DFT results

HSE06@PBE run on monoclinic Ge2SSe (P21/m, No. 11), sheet, 2 layers finished: electron affinity = 3.28 eV
WC run on zinc-blende boron nitride, (110) face, 10.2 Å film (remark: doubtful: it includes the strain energy of another functional's geometry) finished: surface energy = 3.37 J/m²
DFT-PBE run on orthorhombic WC (tungsten carbide) (Cmcm, No. 63), (001) face, 8.9 Å film (remark: doubtful: it includes the strain energy of another functional's geometry) finished: surface energy = 3.22 J/m² [observed: WC (P-6m2): mean surface energy 2.8 J/m²]
MS2 run on Cs2GeF6 (Fm-3m), (110) surface, 9.7 Å film (remark: doubtful: it includes the strain energy of another functional's geometry) finished: surface energy = 0.15 J/m²
PW91 run on In2ScAlO6 (P-6m2), neutral O vacancy (next to 3 Al), 40-atom cell, from the pure elements (remark: doubtful: it includes the strain energy of another functional's geometry) finished: formation energy = 6.10 eV
DFT-PBEsol run on trigonal InGaAlAs3 (P3m1, No. 156), (11-20) face, 8.2 Å film finished: mean distance to the nearest neighbour = 2.475 Å, distance between the film's outermost nuclei = 7.081 Å, shortest distance between two atoms = 2.437 Å
DFT-PBE run on orthorhombic MoAl2 (Cmmm, No. 65) finished: formation energy = -0.17 eV per atom
DFT-r2SCAN run on rhombohedral SnSb2Te4 (R-3m, No. 166), sheet, 2 layers finished: ionization potential = 4.69 eV
DFT (LDA) run on TaMnIrAl (F-43m) finished: formation energy = -0.60 eV per atom
DFT-PBEsol run on ZnSiN2 (R3m), (11-20) surface, 9.2 Å film finished: computed band gap = 1.19 eV
revPBE run on CuPt-ordered Ga2PAs, (11-20) face, 8.0 Å film finished: ionization potential = 5.12 eV
DFT (LDA) run on InAlN2 (P3m1), neutral Al vacancy, 36-atom cell finished: net spin moment of the cell = 2.955 μB, largest spin moment on one atom = 0.700 μB
DFT-PBEsol run on tetragonal CuFe2O4 (copper ferrite) (I41/amd, No. 141), Au-on-Cu substitution (Au_Cu), 1 in 4 finished: density of states within about 0.4 eV of the Fermi level = 0.801 states/eV per atom, spin polarisation near the Fermi level = -82.44 %, net spin moment of the cell = 12 μB, largest spin moment on one atom = 1.352 μB
DFT-PBEsol run on rhombohedral Na6TlBi (R-3m, No. 166), neutral Tl monovacancy (V_Tl), 32-atom cell finished: density of states within about 0.4 eV of the Fermi level = 0.348 states/eV per atom
DFT-r2SCAN run on rhombohedral CuCrS2 (copper chromium disulfide) (R3m, No. 160), neutral S self-interstitial (S_i), 28-atom cell finished: largest shift of a host atom = 0.621 Å
DFT (LDA) run on MgO (magnesium oxide), (110) face, 10.5 Å film (remark: doubtful: it includes the strain energy of another functional's geometry) finished: surface energy = 2.48 J/m² [observed: MgO (Fm-3m): mean surface energy 1 J/m² (298 K, in vacuum or inert gas)]
DFT-PBE run on trigonal ScGa2AlN4 (P3m1, No. 156), neutral antisite Al on the Ga sublattice (Al_Ga) (site 1 of 2), 32-atom cell, from the pure elements finished: formation energy = -1.77 eV
DFT-r2SCAN run on orthorhombic TiNiSi (Pnma) finished: density of states within about 0.4 eV of the Fermi level = 0.464 states/eV per atom
DFT-PBE run on tetragonal TaNbN (P4/nmm, No. 129), (100) face, 6.3 Å film finished: work function = 3.62 eV
DFT-r2SCAN run on α-zirconium (P63/mmc, No. 194), Nb at a substitutional site (Nb_Zr), 1 in 36 finished: density of states within about 0.4 eV of the Fermi level = 1.086 states/eV per atom
DFT-PBEsol run on orthorhombic Si2P2S (Cmc21, No. 36), (010) face, 9.4 Å film finished: mean distance to the nearest neighbour = 2.170 Å, distance between the film's outermost nuclei = 7.501 Å, shortest distance between two atoms = 2.110 Å
PET-MAD-S 1.6+D3(BJ) (machine-learned potential) run on Cs7KF8 (Fm-3m) finished: bulk modulus = 26 GPa
RPBE run on monoclinic ScInAl2N4 (Pm, No. 6) finished: mean electron effective mass = 0.26 electron masses
DFT-HSE06 run on monoclinic K2ZnCdO3 (P21, No. 4) (remark: doubtful: it includes the strain energy of another functional's geometry) finished: energy of mixing from K2Cd2O3 and K2Zn2O3 in the P21/c structure = -2.006 meV/atom